Compound & Space group & System & Method & Remark & Result \\
\hline
Co$_4$SiGe$_3$ & No. 8 & (010) slab, 7.3 Å film & r2SCAN & - & DOS within ~0.2 eV of E$_F$ 0.739 states/eV per atom \\
intermetallic NaBi & - & (110)-cut slab, about 14 Å thick ({100} on the underlying cubic axes), with Li for the outermost Na & LDA & doubtful & DOS within ~0.2 eV of E$_F$ 0.444 states/eV per atom \\
FeNiB$_2$ (iron nickel boride) & No. 38 & (010) slab, 8.6 Å film & PBEsol & - & DOS within ~0.2 eV of E$_F$ 0.573 states/eV per atom; spin polarization near E$_F$ -24.29 %; maximum spin magnetic moment on a single atom 1.826 Bohr magnetons \\
ReSSe & R3m & sheet, 1 layer & PBE+D3(BJ) & - & DOS within ~0.2 eV of E$_F$ 0.568 states/eV per atom \\
In$_2$GaNAs$_2$ & No. 44 & - & PBEsol & - & DOS within ~0.2 eV of E$_F$ 0.110 states/eV per atom \\
niobium nitride & - & (10$\bar{1}$0)-cut slab, about 10 Å thick, with Ta for the outermost Nb & WC & - & DOS within ~0.2 eV of E$_F$ 0.462 states/eV per atom \\
PdNiGe (palladium nickel germanide) & No. 129 & - & PW91 & - & DOS within ~0.2 eV of E$_F$ 0.165 states/eV per atom \\
intermetallic Fe$_3$Co & - & (010)-cut slab, about 8 Å thick ({110} on the underlying cubic axes), with Cu for the outermost Co & LDA & - & DOS within ~0.2 eV of E$_F$ 0.948 states/eV per atom; spin polarization near E$_F$ -44.38 %; maximum spin magnetic moment on a single atom 2.755 Bohr magnetons \\
NbMoN$_2$ (niobium molybdenum nitride) & No. 187 & (11$\bar{2}$0) slab, 4.4 Å film & PBE & - & DOS within ~0.2 eV of E$_F$ 0.702 states/eV per atom \\
WMo2SnTe8 & Pm & sheet, 2 layers & PBE+D3(BJ) & - & DOS within ~0.2 eV of E$_F$ 0.474 states/eV per atom \\
Rh & Fm-3m & (001) surface, 11.5 Å film & PW91 & - & DOS within ~0.2 eV of E$_F$ 1.527 states/eV per atom \\
Nb$_2$V$_2$CN$_3$ & No. 8 & - & revPBE & - & DOS within ~0.2 eV of E$_F$ 0.463 states/eV per atom \\
hexagonal close-packed lead & - & (0001) slab, 11.7 Å film & PBEsol & - & DOS within ~0.2 eV of E$_F$ 0.522 states/eV per atom \\
Ni$_3$Ga$_2$Sb$_2$ (nickel gallium antimonide) & No. 12 & (110) slab, 7.3 Å film & PBE & - & DOS within ~0.2 eV of E$_F$ 0.506 states/eV per atom \\
Sn & Fm-3m & (110) surface, 5.1 Å film & LDA & - & DOS within ~0.2 eV of E$_F$ 0.673 states/eV per atom \\
intermetallic WMo & No. 67 & (110) slab, 5.1 Å film & LDA & - & DOS within ~0.2 eV of E$_F$ 0.998 states/eV per atom \\
TaMoS4 & Pmmn & sheet, 2 layers & LDA (VWN) & - & DOS within ~0.2 eV of E$_F$ 0.452 states/eV per atom \\
SrCu2Sb2 & P4/nmm & (100) surface, 4.5 Å film & r2SCAN & - & DOS within ~0.2 eV of E$_F$ 0.377 states/eV per atom \\
L12 Fe3Ni & Pm-3m & (111) surface, 8.0 Å film & PBEsol & doubtful & DOS within ~0.2 eV of E$_F$ 1.146 states/eV per atom; spin polarization near E$_F$ -60.74 %; maximum spin magnetic moment on a single atom 2.714 Bohr magnetons \\
Hf$_3$Sb (hafnium antimonide) & No. 194 & (0001) slab, 7.7 Å film & PBE+rVV10L & - & DOS within ~0.2 eV of E$_F$ 1.105 states/eV per atom \\
TaTiSi2 & - & (100) film, about 10 Å thick (on the ordered crystal's own axes), with Nb for the outermost Ti & PBE & - & DOS within ~0.2 eV of E$_F$ 0.622 states/eV per atom \\
TaW2 & Fmmm & (001) surface, 6.7 Å film & PBEsol & - & DOS within ~0.2 eV of E$_F$ 0.883 states/eV per atom \\
intermetallic LiAg & No. 141 & (001) slab, 9.1 Å film & PBE+D4 & doubtful & DOS within ~0.2 eV of E$_F$ 0.251 states/eV per atom \\
PtNiGeSi & No. 11 & (010) slab, 3.5 Å film & PBE & - & DOS within ~0.2 eV of E$_F$ 0.485 states/eV per atom \\
CuSnO$_2$ (copper tin oxide) & No. 99 & two-dimensional (2D) nanosheet, 3 layers & PBEsol & doubtful & DOS within ~0.2 eV of E$_F$ 0.385 states/eV per atom \\
RuO2 & P42/mnm & (001) surface, 7.7 Å film & optB88-vdW & - & DOS within ~0.2 eV of E$_F$ 0.524 states/eV per atom \\
HfTiSi$_2$ (hafnium titanium silicide) & - & (100)-cut slab, about 7 Å thick (on the ordered crystal's own axes) & PBE & - & DOS within ~0.2 eV of E$_F$ 0.609 states/eV per atom \\
dinickel boride & No. 140 & (100) slab, 9.9 Å film & PBE & - & DOS within ~0.2 eV of E$_F$ 0.718 states/eV per atom \\
intermetallic RuNiAl$_3$ & No. 107 & (110) slab, 8.6 Å film & PBEsol & - & DOS within ~0.2 eV of E$_F$ 0.443 states/eV per atom \\
InGa$_2$SbAs$_2$ & No. 156 & - & LDA & doubtful & DOS within ~0.2 eV of E$_F$ 0.030 states/eV per atom \\
Cd3SSe2 & P-3m1 & - & PBEsol & doubtful & DOS within ~0.2 eV of E$_F$ 0.157 states/eV per atom \\
intermetallic TiWMoNi & No. 216 & (110) slab, 6.6 Å film & PBE & - & DOS within ~0.2 eV of E$_F$ 1.184 states/eV per atom \\